Calculated properties

Within r2SCAN with HSE06 band edges, a F(O) center in cubic HfCa₆O₈ [Fm3̄m, No. 225] (Wyckoff site 24e at 0.22, 0, 0, growth conditions giving the lowest defect formation energy) (remark: further charges may be stable) is found to have a formation energy with Fermi level at valence band top (charge +1) of -3.80 eV.
Within r2SCAN with HSE06 band edges, a Hᵢ center in cubic RuVAs [F4̄3m, No. 216] (in the growth limit that most favours this defect) (remark: further charges may be stable) is found to have a formation energy with Fermi level at valence band top (charge +1) of 0.95 eV and a formation energy with Fermi level at valence band top (charge -1) of 3.23 eV.
Within r2SCAN+rVV10 with HSE06 band edges, a Mg(Ge) center in rhombohedral GeTe (in the growth limit that most favours this defect) is found to have a formation energy with Fermi level at valence band top (charge 0) of 0.36 eV and a formation energy with Fermi level at valence band top (charge -2) of 2.39 eV.
Within r2SCAN+rVV10 with HSE06 band edges, a Ta(Ti) center in orthorhombic TiBa₂S₄ [Pnma, No. 62] (in the growth limit that most favours this defect) (remark: further charges may be stable) is found to have a formation energy with Fermi level at valence band top (charge +1) of -1.39 eV and a formation energy with Fermi level at valence band top (charge 0) of 1.22 eV.
Within r2SCAN+rVV10 with HSE06 band edges, a V(Te) center in tetragonal ZnCd₃Te₄ [I4̄2m, No. 121] (in the growth limit that most favours this defect) is found to have a formation energy with Fermi level at valence band top (charge +2) of 0.32 eV, a formation energy with Fermi level at valence band top (charge +1) of 1.48 eV, a formation energy with Fermi level at valence band top (charge 0) of 1.72 eV, a formation energy with Fermi level at valence band top (charge -1) of 3.39 eV, a formation energy with Fermi level at valence band top (charge -2) of 4.78 eV and a formation energy with Fermi level at valence band top (charge -3) of 7.34 eV.
Ni on Ga's site in luzonite-type InGa3P4 [P-43m] (in the growth that favours it most) was studied in r2SCAN with HSE06 band edges, where its formation energy with Fermi level at valence band top (charge +2) equals 2.33 eV, its formation energy with Fermi level at valence band top (charge +1) equals 1.96 eV, its formation energy with Fermi level at valence band top (charge 0) equals 1.86 eV, its formation energy with Fermi level at valence band top (charge -1) equals 2.35 eV, its formation energy with Fermi level at valence band top (charge -2) equals 3.87 eV and its formation energy with Fermi level at valence band top (charge -3) equals 5.99 eV.
A N(Te) center in monoclinic HgCu₂SiTe₂Se₂ [C2, No. 5] (in the growth limit that most favours this defect) was studied in r2SCAN+rVV10 with HSE06 band edges, where its formation energy with Fermi level at valence band top (charge 0) equals 3.53 eV and its formation energy with Fermi level at valence band top (charge -1) equals 3.56 eV.
An In(Ga) center in cubic GaIn₇P₈ [F4̄3m, No. 216] (in the growth limit that most favours this defect) was studied in r2SCAN+rVV10 with HSE06 band edges (remark: Its formation energy is below zero at every Fermi level, so either the crystal takes up this defect in bulk, or a competing phase that would limit it isn't listed), where its formation energy with Fermi level at valence band top (charge 0) equals -0.28 eV.
A Pb(Bi) center in gamma-BiB₃O₆ (in the growth limit that most favours this defect) was studied in r2SCAN with HSE06 band edges, where its formation energy with Fermi level at valence band top (charge +1) equals 0.84 eV, its formation energy with Fermi level at valence band top (charge 0) equals 1.58 eV and its formation energy with Fermi level at valence band top (charge -1) equals 2.71 eV.
Within r2SCAN+rVV10 with HSE06 band edges, a V(P) center in rhombohedral In₄CdP₄Se [R3m, No. 160] (Wyck. 3a, frac. coords. 0 0 0.05, most defect-favoring growth limit) (remark: further charges may be stable) is found to have a formation energy with Fermi level at valence band top (charge +3) of 0.66 eV, a formation energy with Fermi level at valence band top (charge +2) of 1.08 eV, a formation energy with Fermi level at valence band top (charge +1) of 0.96 eV, a formation energy with Fermi level at valence band top (charge 0) of 1.99 eV and a formation energy with Fermi level at valence band top (charge -1) of 2.98 eV.
Within r2SCAN with HSE06 band edges, a V(Si) center in monoclinic Zn₂Si₂As₃P [C2, No. 5] (in the growth limit that most favours this defect) is found to have a formation energy with Fermi level at valence band top (charge +2) of 1.46 eV, a formation energy with Fermi level at valence band top (charge +1) of 1.70 eV, a formation energy with Fermi level at valence band top (charge 0) of 2.18 eV, a formation energy with Fermi level at valence band top (charge -1) of 3.67 eV, a formation energy with Fermi level at valence band top (charge -2) of 4.67 eV and a formation energy with Fermi level at valence band top (charge -3) of 5.97 eV.
A Tl(Te) center in rhombohedral LuTlTe₂ [R3̄m, No. 166] (in the growth limit that most favours this defect) was studied in r2SCAN+rVV10 with HSE06 band edges, where its formation energy with Fermi level at valence band top (charge -3) equals 3.58 eV.